Calculated properties

FGaH2 (space group P4/mmm) by r²SCAN -> calculated bandgap energy 0.00 eV
AlN2Y (space group C2) by HSE06@PBE -> calculated bandgap energy 3.13 eV
B1 strontium selenide by GW (G₀W₀@PBE) -> calculated bandgap energy 3.47 eV [lab value: band gap = 3.81 eV (NaCl structure, 2 K, indirect, X-Gamma)]
Ni2Al3 (space group P-3m1), on the lattice of Pt2Al3 by GGA-PBEsol -> calculated bandgap energy 0.00 eV
Sb2Se3 (space group C2/c), at 2 GPa by vdW-DF-cx -> calculated bandgap energy 0.17 eV [lab value: Sb2Se3 (Pnma) at ambient pressure: band gap = 1.15 eV]
BaSrHf2O6 (space group P4/mmm) by GGA-PBEsol -> calculated bandgap energy 3.66 eV
CaMg2Bi2 (space group P-3m1) by GW (G₀W₀@PBE) -> calculated bandgap energy 1.08 eV
AgLiS6Ta2 (space group Cmmm), at 6 GPa by r²SCAN -> calculated bandgap energy 0.00 eV
Cd3Mg3S5Se (space group Pmm2) by HSEsol -> calculated bandgap energy 1.54 eV
AlN (space group F-43m) by HSE -> calculated bandgap energy 4.67 eV [lab value: band gap = 5.34 eV (zincblende)]
SrAl2HfO6 (space group Imm2) by GGA-PBEsol -> calculated bandgap energy 4.11 eV
L12 MnPt3 (space group Pm-3m), at 1.5 GPa by GGA-PBE -> calculated bandgap energy 0.00 eV